1. LaHg$_3$ (P6$_3$/mmc), geometry optimized at the r²SCAN level: r2SCAN+SOC + Boltzmann transport with a constant mean free path (remark: not checked against measurements) orbital contribution to the transverse MR ratio (3-axis avg., B·λ = 100 T·nm) 3.1 %, orbital contribution to the transverse MR ratio (3-axis avg., B·λ = 1000 T·nm) 76 %, longitudinal orbital MR (three-axis average, field × mean free path = 100 T nm) 1.3 %, longitudinal orbital MR (three-axis average, field × mean free path = 1000 T nm) 23 %
2. the reaction MoH(NH2)Cp2* → MoHCp2* + NH2* on Mo/N-terminated β-Mo2N(001): harmonic transition-state theory on optB88-vdW//rev-vdW-DF2 (remark: the same calculation in rev-vdW-DF2 missed its lab check on barriers) lg(k$_{fwd}$/s⁻¹) at 200 °C 7.6, lg(k$_{fwd}$/s⁻¹) at 300 °C 8.6, lg(k$_{fwd}$/s⁻¹) at 400 °C 9.3, log10 of the site-normalized backward rate constant in s⁻¹ at unit coverages, 300 °C 7.7
3. 4H-SiC, W$_{i}$, 4H structure with 1e20 cm⁻³ charge-neutral defects, mean over crystal directions: r2SCAN + T-matrix and Boltzmann transport (remark: this method missed its lab check) 200 K lattice thermal conductivity 144 W/m-K, 400 K lattice thermal conductivity 80.7 W/m-K, 600 K lattice thermal conductivity 61.0 W/m-K
4. Ca$_6$Cu$_2$Sn$_7$ (C2/m), r2SCAN-relaxed structure, b < c < a: DFT-r2SCAN average Fermi velocity 7.55 ×10⁵ m/s
5. β-Si$_3$N$_4$, P$_{Si}$–P$_{Si}$ complex, charge -2, C1 symmetry, local vibrational mode: the 2nd highest of 4 found about its light atoms, mostly of atoms other than the defect's P, in a phonon gap: RPBE at r2SCAN's lattice (remark: its lab check passed, but had no case like this; further local modes may be missing) harmonic vibrational wavenumber 820 cm^-1
6. bare (10$\bar{1}$0) face of hexagonal wurtzite ZnO, ligand transfer O* + COF2 → O-COF* + F*, which hands F to a top Zn atom (originally bonded to 3 O), 1.34 nm² supercell: r2SCAN+rVV10 ZPE correction to E$_a$ (from the adsorbed state) -0.02 eV, ZPE correction to the transition-state energy (vs. separated reactants) 0.02 eV, zero-point energy contribution to the adsorption energy prior to reaction 0.04 eV, zero-point energy correction to the reaction energy, from separated reactants to product 0.03 eV
7. bare amorphous InGaZnO$_4$ substrate, In atom (in C4H10In; bonded to 2 C, and to 2 O of the surface) of reacted InEt3 (split into C4H10In (on O) and C2H5 (on In)), coverage 0.86 × 10¹⁴ cm⁻²: r2SCAN+rVV10 (remark: one small patch, and a learned potential made the glass; other products may be lower) In–C bond length 2.17 Å, minimum In–O bond distance to the substrate 2.20 Å, maximum In–O bond distance to the substrate 2.22 Å, vertical offset Δz from the highest non-H atom of the pre-adsorption surface 0.4 Å
8. the gas-phase dissociation TeO2(OH)⁻ → TeO(OH) + O⁻: ωB97M-V//ωB97X-D3(BJ) (remark: not checked against measurements) ΔE of dissociation at 0 K 5.00 eV
9. LaOsGe$_3$ (I4mm), geometry optimized at the r²SCAN level: DFT-PBEsol (ρ₀λ)_a, constant mean free path 25.6 ×10⁻¹⁶ Ω m², ρλ along the c axis at constant λ 13.5 ×10⁻¹⁶ Ω m², resistivity-mean free path product ρλ in the constant-λ approximation (from the orientationally averaged conductivity) 19.7 ×10⁻¹⁶ Ω m²
10. single C-for-Rh substitution 0.2 Å under the mixed Al–Rh termination of RhAl(110), carbon relaxes away from the ideal site: r2SCAN+rVV10 on rescaled rev-vdW-DF2 geometries (remark: the same calculation in rev-vdW-DF2 missed its lab check on pure metals) substitution energy E$_{subst}$ with CH$_4$ gas minus 2 H$_2$ as the C source and solid Rh as the Rh sink 5.59 eV, segregation energy relative to the equivalent site 4.3 Å below the surface (negative if this site is favored) -1.60 eV
11. Si(100)-p(2×2) (clean, buckled dimers), band of the antisymmetric deformation of CH3 bonded to N (4 modes per cell) at the reacting site after the step SiMe3(NMe2) → SiMe3* + NMe2*, 1.2 nm² surface cell: DFT-PBEsol (remark: the product may have lower forms) intensity-weighted harmonic frequency ΣI_iω_i/ΣI_i 1404 cm^-1
12. Hf$_{0.5}$Zr$_{0.5}$O$_2$:Sc (6.25 cat%) in the monoclinic P21/c phase with compensating V_O on 1.56% of sites, epitaxially strained to the (001) plane of the polar phase at -1% biaxial strain, in its own lowest-energy orientation, single Hf$_{15}$Zr$_{15}$Sc$_2$O$_{63}$ SQS: r2SCAN+rVV10 mean Born charge of scandium 3.90 e, mean Born charge of hafnium 5.15 e, mean Born charge of zirconium 5.24 e, mean Born charge of oxygen -2.60 e
13. O-site vacancy in 1:1 In:Ga amorphous oxide (cation atomic ratio), N = 180 atoms, sample 1: DD-PBE0 (remark: a learned potential made the glass; not checked against measurements) migration energy for long-range transport measured from the global-minimum site, charge state +2 1.57 eV
14. pristine RuAl (110) facet, O atom (bonded to C, and to Al and Ru of the surface) of intact adsorbed CF3COOH, coverage 1.00 × 10¹⁴ cm⁻²: PBEsol ΔSCF on r2SCAN+rVV10 geometries (remark: not checked against measurements) ΔE$_B$(O 1s) relative to C-bonded O in CF$_3$COOH gas with the surface's pre-adsorption work function added -3.13 eV
15. bare m-HfO$_2$($\bar{1}$11) with adsorbed XeF$_2$, adsorbed as the whole molecule, 0.76 per square nanometre: rev-vdW-DF2//r2SCAN+rVV10 (remark: not checked against measurements; at best metastable, as a reacted form is lower in r2SCAN+rVV10) binding energy to the surface (negative if bound) -0.79 eV
16. BAs (F$\bar{4}$3m), 1/6[11$\bar{2}$](111) slip, glide-set plane, compressed 3% along the slip-plane normal, with the work term of that constant normal stress included in the energy: PBEsol on r2SCAN geometries (remark: not checked against measurements) unstable stacking fault energy γ$_{usf}$ with relaxation only normal to the slip plane 2597 mJ/m², generalized stacking fault energy (GSFE) at the end of the slip path, relaxed only normal to the fault plane 87.4 mJ/m²
17. Si–F bond breaking by HF-assisted water attack on the Si(OSiH$_3$)$_2$(OH)–F cluster model of fluorinated SiO$_2$ in aqueous media, with 3 extra explicit water molecules and 1 M etchant, via an associative route: ωB97M-V/C-PCM//B3LYP-D4 (remark: this method missed its lab check) effective activation Gibbs energy at 25 °C (maximum rise above the lowest preceding minimum, reactants included) 87.9 kJ/mol, log10 of the reaction rate per bond in 1/s from the Eyring equation at 25 °C with 1 M etchant -2.6
18. InBr$_3$-adsorbed hydroxylated α-Al$_2$O$_3$ (0001) surface, 15.3 bridging OH groups/nm², adsorbed as the whole molecule, 0.73 per square nanometre: r2SCAN+rVV10 deformation energy of the surface 1.07 eV, deformation energy of the adsorbate 1.23 eV, interaction energy between the distorted adsorbate and distorted surface -4.75 eV, dispersion component of the adsorption energy from the nonlocal correlation functional -0.52 eV, change in zero-point vibrational energy on adsorption 0.02 eV, highest harmonic wavenumber of the adsorbate 218 cm^-1
19. Al2Ti (Cmmm), Ti vacancy, with the a axis shorter than b: PBEsol + dilute-defect thermodynamics with r2SCAN vibrations (remark: the same calculation in r2SCAN missed its lab check on diffusion in compounds) log10 c$_{eq}$ (per lattice site) at 400 °C, stoichiometric composition -10.5, log10 of the equilibrium defect concentration per lattice site at 400 °C with 0.2 at.% excess Al -6.9, log10 of the equilibrium defect concentration per lattice site at 400 °C with 0.2 at.% excess Ti -14.2
20. gas-phase electron-impact dissociative ionization GaFBr$_2$ + e⁻ → F⁺ + GaBr$_2$ + 2e⁻: B2GP-PLYP-D3(BJ)//ωB97X-D3(BJ) (remark: not checked against measurements) thermodynamic threshold (T = 0 K) 22.47 eV
21. wurtzite Al$_{0.75}$Sc$_{0.25}$N co-doped with Mg (2.08% of cation sites) and Hf (2.08% of cation sites), σ = 0, single SQS configuration, Al$_{34}$Sc$_{12}$HfMgN$_{48}$: r2SCAN+rVV10 (remark: this method missed its lab check) thickness-mode electromechanical coupling coefficient kt² 16.4 %
22. dissociation step cyclo[CH$_2$CHCHCHCHCH]_ads → C$_6$H$_6$_ads + H_ads on the Cu(111) slab: optB88-vdW//rev-vdW-DF2 (remark: the same calculation in rev-vdW-DF2 missed its lab check) barrier height from the adsorbed reactant to the transition state 0.54 eV
23. amorphous oxide with a metal composition of In:Ga:Zn = 1:2:1, Zn atom (bonded to 4 O; 2.70 Å from the defect) at interstitial H (charge -1; as H on metal; nearest metals Ga at 1.7 Å, Zn at 1.7 Å, Ga at 2.5 Å, Zn at 2.7 Å and Ga at 3.0 Å): DFT-r2SCAN (remark: not checked against measurements; a learned potential made the glass; usually not the lowest form at this charge; includes a lasting rearrangement of the glass; without the cell's charged background, about 0.2 eV higher per unit of positive charge; with the core hole its sign may differ) Zn 1s XPS binding energy shift (initial-state approximation) referenced to the mean of all Zn sites in the defect-free film -0.01 eV, defect-induced initial-state shift in the Zn 1s binding energy of the same atom 0.18 eV
24. a single Cu adatom on Ta(110) with Au in a quarter of its top layer: r2SCAN+rVV10 (remark: not checked against measurements; the added element's arrangement is assumed) adatom migration barrier for hopping in the most favorable direction 0.514 eV, exchange-mechanism migration barrier of the adatom at the surface 0.946 eV
25. Sn adatom defect on a suspended 1T-SnS$_2$ monolayer: rev-vdW-DF2 (remark: such values missed their lab check) (2+/+) charge transition level above the VBM 0.35 eV, (2+/+) charge transition level below the CBM 1.14 eV, absolute (+2/+1) transition level (vacuum level = 0) -6.60 eV
26. gaseous Mo(EtCp)H2⁻, quintet, anion of: (ethylcyclopentadienyl)dihydridomolybdenum: ωB97M-V//ωB97X-D3(BJ) (remark: a ground state's spin is unsure) electronic energy of the S = 1 state relative to the S = 2 state 0.11 eV
27. clean, distorted cubic TaN(100) surface, surface N atom (bonded to 4 Ta, and to Si of the adsorbate; 0.3 Å above the adsorbate-free surface's top heavy atom) beside reacted SiHMe3 (split into C3H9Si (on N) and H (on Ta)), coverage 0.65 × 10¹⁴ cm⁻²: RPBE ΔSCF on r2SCAN+rVV10 geometries (remark: its lab check passed, but had no case like this; the thin slab distorts; the surface is metastable, as it has a lower form; the slab is probably too thin, so it may be 0.4 eV off; other products may be lower) Fermi-referenced N 1s XPS binding energy calibrated to a single measured peak 398.14 eV, N 1s binding energy shift relative to the substrate peak -0.31 eV
28. gas-phase reaction H2O + cyclo[OSiH2OSiH2OSiH2OSiH2] → HOSiH2OSiH2OSiH2OSiH2OH, second reactant: a molecular model of a siloxane ring of four Si; surface modeled: silica: PBE0-D3(BJ)//ωB97X-D3(BJ) (remark: not checked against measurements) enthalpy of activation at 298 K (singlet pathway, from separated reactants) 98.6 kJ/mol
29. wurtzite BeO, Zn$_{i}$: r2SCAN with HSE06 band edges (remark: a lower state may be missing; the guest may have taken a host atom's site) ZPL energy for hole capture by the +1 charge state 5.69 eV, reorganisation energy λ for hole capture by a centre of charge +1 1.74 eV, 300 K emission peak width (FWHM) for capture of a VBM hole by the +1 charge state 0.98 eV
30. InP, Ni$_{i}$, N$_{defect}$ = 1E+20 cm-3, zero defect charge: HSE06 (partly with r2SCAN force constants) + T-matrix and Boltzmann transport (remark: the same calculation in r2SCAN missed its lab check; rough, as an atom is too loosely held to be harmonic) average rate of phonon scattering by defects at 0.5 THz 0.045 ns⁻¹, average rate of phonon scattering by defects at 1 THz 6.1 ns⁻¹, average rate of phonon scattering by defects at 1.5 THz 67 ns⁻¹, average rate of phonon scattering by defects at 2 THz 61 ns⁻¹, average rate of phonon scattering by defects at 3 THz 72 ns⁻¹
31. isolated neutral Sb–Hg atom pair, pair energy minus the sum of the isolated-atom energies, lowest state found: scalar-relativistic CCSD(T) (remark: not checked against measurements) pair potential V(r) at r = 0.9 Å 547.2 eV, pair potential V(r) at r = 1 Å 350.2 eV, pair potential V(r) at r = 1.1 Å 225.8 eV, pair potential V(r) at r = 1.2 Å 146.5 eV, pair potential V(r) at r = 1.3 Å 94.92 eV, pair potential V(r) at r = 1.4 Å 61.75 eV
32. isolated Y atom on free-standing monolayer 1H-MoS$_2$ containing a tilt grain boundary of misorientation angle 21.8° made of 5- and 7-membered rings with Mo-Mo homoelemental bonds: RPBE on r2SCAN+rVV10 geometries (remark: not checked against measurements) ΔE‡ for passage through the sheet, relative to the landing site 4.32 eV